DFT results

Formula	Case	Method	Surface energy [J/m^2]
silver subfluoride (Ag2F)	(11-20) surface plane, 6.1 Å thin film	GGA-PBE	0.60